## Ca8MoO32Sr23 (P4/mmm)
DFT-r2SCAN results
ΔEf: -2.9 eV atom⁻¹